DFT results

We ran DFT-PBEsol on F substituting for O in Na2LaO6I (R-3) (1 in 18) and found that its energy of substitution is -1.04 eV. When a substitutional Au impurity at the Zn site (site 4 of 5) in Pt1 Sr2 Zn7 (#21) (1/21 substitution) is calculated with r2SCAN+rVV10 (remark: doubtful: it includes the strain energy of another functional's geometry), the energy of substitution is -0.83 eV. We ran DFT (r2SCAN) on Cd substituting for Li in KLi2AcBi2 (P-3m1) (1 in 8) (remark: doubtful) and found that its energy of substitution is 1.14 eV. We ran DFT-PBEsol on a substitutional Ga impurity at the Al site in Al1 Cr1 Fe1 W1 (#216) (1/8 substitution) and found that its energy of substitution is 0.41 eV. When a substitutional Sn impurity at the Pd site in B2 PdIn (1/16 substitution) is calculated with DFT-PBEsol, the energy of substitution is 2.31 eV. We ran DFT (LDA) on a substitutional Ge impurity at the Sb site in As3 Ga2 In2 Sb1 (#42) (1/4 substitution) (remark: doubtful: it includes the strain energy of another functional's geometry) and found that its energy of substitution is 0.70 eV. When a substitutional As impurity at the Ge site in ordered Ge₀.₁₂₅Si₀.₈₇₅ (#13) (1/4 substitution) is calculated with hybrid DFT (HSE06) (remark: doubtful: it includes the strain energy of another functional's geometry), the energy of substitution is 0.55 eV. We ran r2SCAN+D3(BJ) on a substitutional Sc impurity at the Ba site (10-fold site) in Ba2 Cd1 S3 (#62) (1/16 substitution) and found that its energy of substitution is 2.68 eV. We ran DFT-PBEsol on Li substituting for Pd in CaYRhPd (F-43m) (1 in 8) (remark: doubtful) and found that its energy of substitution is 1.15 eV. When a substitutional Ti impurity at the Sn site in stannite-type Cu₂ZnSnS₄ (1/5 substitution) is calculated with DFT-PBEsol, the energy of substitution is -2.22 eV. When a substitutional Cd impurity at the Pd site in Ge2 Mg1 Pd1 Sr1 (#119) (1/5 substitution) is calculated with hybrid DFT (HSE06), the energy of substitution is 0.78 eV. When a substitutional Au impurity at the Pd site (next to 4 Nb and 8 Pd) in Nb1 Pd6 Sc1 (#123) (1/24 substitution) is calculated with MACE-MPA-0 (machine-learned potential), the energy of substitution is 0.72 eV. When a substitutional Hf impurity at the Au site in purple plague (AuAl₂) (1/16 substitution) is calculated with hybrid DFT (HSE06) (remark: doubtful), the energy of substitution is 2.94 eV. When a substitutional Ga impurity at the C site (site 1 of 2) in C3 N6 Y2 (#12) (1/9 substitution) is calculated with hybrid DFT (HSE06), the energy of substitution is 3.87 eV. When a substitutional Te impurity at the Se site in Mo1 S3 Se1 Ta1 (#160) (1/4 substitution) is calculated with OFR2 (remark: doubtful: it includes the strain energy of another functional's geometry), the energy of substitution is 0.72 eV. When Li substituting for Au (8-fold site) in MgAu6 (P4/mmm) (1 in 24) is calculated with DFT (r2SCAN), the energy of substitution is -0.84 eV. When a substitutional Sn impurity at the Al site in Al1 Fe1 Mn1 V1 (#216) (1/8 substitution) is calculated with DFT-PBEsol, the energy of substitution is 1.16 eV. We ran BEEF-vdW on a substitutional Pd impurity at the Pt site (next to 12 Pt) in Cu1 Pt7 (#225) (1/28 substitution) and found that its energy of substitution is 0.03 eV. When Mo substituting for W in WPt3 (P63/mmc) (1 in 6) is calculated with DFT-PBEsol, the energy of substitution is -0.10 eV. When a substitutional Ti impurity at the Hf site in Hf1 Pd4 Pt3 (#12) (1/4 substitution) is calculated with hybrid DFT (HSE06), the energy of substitution is 0.98 eV. When a substitutional Nb impurity at the Zr site in Ir2 Zr1 (#141) (1/8 substitution) is calculated with DFT-PBEsol, the energy of substitution is 0.51 eV. We ran vdW-DF3-opt1 on Zr substituting for Ta in TaRuPd2 (P4/mmm) (1 in 8) (remark: doubtful: it includes the strain energy of another functional's geometry) and found that its energy of substitution is -0.80 eV. When a substitutional As impurity at the Ir site (site 1 of 2) in Ir1 Ta1 (#51) (1/12 substitution) is calculated with DFT (r2SCAN), the energy of substitution is 1.55 eV. When a substitutional Hg impurity at the In site (next to 3 In and 6 La) in Co2 In4 La3 (#143) (1/12 substitution) is calculated with mBEEF (remark: doubtful: it includes the strain energy of another functional's geometry), the energy of substitution is -0.25 eV.